Simulation summary

## Hf2NiAg3 [P4mm]
r2SCAN meta-GGA results
Vzz(Ni): -1.56 ×10²¹ V/m²
Ni-site field-gradient asymmetry parameter: 0.00
magnitude of e²qQ/h at the Ni site: 6.11 MHz
Ni NQR frequency ν_NQR (highest line): 3.06 MHz

## hexagonal ordered Sr0.5Ca0.5Cu2Al [P-6m2, #187]
r2SCAN meta-GGA results
Vzz(Sr): -8.44 ×10²¹ V/m²
Sr-site field-gradient asymmetry parameter: 0.00
magnitude of e²qQ/h at the Sr site: 62.3 MHz
Sr NQR frequency ν_NQR (highest line): 10.4 MHz
Vzz(Ca): -3.25 ×10²¹ V/m²
Ca-site field-gradient asymmetry parameter: 0.00

## La2SnS5 [Pbam]
r2SCAN meta-GGA results
Vzz(La): 6.66 ×10²¹ V/m²
La-site field-gradient asymmetry parameter: 0.20
magnitude of e²qQ/h at the La site: 33.2 MHz
La NQR frequency ν_NQR (highest line): 7.08 MHz
Vzz(Sn): 4.27 ×10²¹ V/m²
Sn-site field-gradient asymmetry parameter: 0.55

## monoclinic Fr2Cu3CoF12 [C2/m, #12]
r²SCAN+U results
Vzz(Fr): -7.75 ×10²¹ V/m²
Fr-site field-gradient asymmetry parameter: 0.14
Vzz(Co): 13.8 ×10²¹ V/m²
Co-site field-gradient asymmetry parameter: 0.24
magnitude of e²qQ/h at the Co site: 140 MHz
Co NQR frequency ν_NQR (highest line): 29.9 MHz